{"formula": "LN-type zinc tin trioxide", "case": "Sc incorporated on the Zn sublattice (Sc_Zn), 1/8 substitution", "xc": "BEEF-vdW", "remark": "doubtful: it includes the strain energy of another functional's geometry", "substitutional energy [eV]": -4.48}
{"formula": "rhombohedral NbNi5Sn5Zr4", "sg": "R3m", "case": "Cd incorporated on the Sn sublattice (Cd_Sn) (site 5 of 5), 1/15 substitution", "xc": "hybrid DFT (HSE06)", "substitutional energy [eV]": 1.74}
{"formula": "cubic InNi3", "sg": "Pm-3m", "case": "Zr incorporated on the Ni sublattice (Zr_Ni), 1/24 substitution", "xc": "r²SCAN+rVV10", "remark": "doubtful: it includes the strain energy of another functional's geometry", "substitutional energy [eV]": -0.28}
{"formula": "CsCl-type ruthenium monosilicide", "case": "Rh incorporated on the Si sublattice (Rh_Si), 1/16 substitution", "xc": "MACE-MPA-0 (machine-learned potential)", "substitutional energy [eV]": 1.84}
{"formula": "MgHfAl2", "sg": "P4/mmm", "case": "Cu substituting for Mg, 1 in 8", "xc": "r²SCAN+SOC", "substitutional energy [eV]": -0.34}
{"formula": "triclinic Hf2Se10Sn2Zr", "sg": "P-1", "case": "S incorporated on the Se sublattice (S_Se) (next to 1 Hf and 2 Sn), 1/20 substitution", "xc": "r²SCAN+D3(BJ)-ATM", "remark": "doubtful: it includes the strain energy of another functional's geometry", "substitutional energy [eV]": -0.26}
{"formula": "PuCo2Si2", "sg": "Fmmm", "case": "Ni substituting for Co, 1 in 12", "xc": "DFT (PBEsol)", "substitutional energy [eV]": -0.01}
{"formula": "tetragonal NbSn4Ta", "sg": "I4/mcm", "case": "Pb incorporated on the Sn sublattice (Pb_Sn), 1/16 substitution", "xc": "hybrid DFT (HSE06)", "substitutional energy [eV]": 0.50}
{"formula": "rhombohedral barium bismuth oxide", "sg": "R3", "case": "Se incorporated on the Bi sublattice (Se_Bi) (site 2 of 2), 1/8 substitution", "xc": "hybrid DFT (HSE06)", "remark": "doubtful: two programs disagree under PBEsol", "substitutional energy [eV]": 0.40}
{"formula": "SrFe2In3", "sg": "Cmcm", "case": "Ru substituting for Fe, 1 in 8", "xc": "r²SCAN+rVV10", "remark": "not the ground state", "substitutional energy [eV]": -0.51}
{"formula": "monoclinic Ga4Ir2Sr3", "sg": "C2/m", "case": "Ba incorporated on the Sr sublattice (Ba_Sr) (15-fold site), 1/12 substitution", "xc": "PET-OMat-S (machine-learned potential)", "substitutional energy [eV]": 0.45}
{"formula": "rhombohedral As2Cs3Li3", "sg": "R-3m", "case": "Sn incorporated on the As sublattice (Sn_As), 1/8 substitution", "xc": "hybrid DFT (HSE06)", "remark": "doubtful: it includes the strain energy of another functional's geometry", "substitutional energy [eV]": 2.17}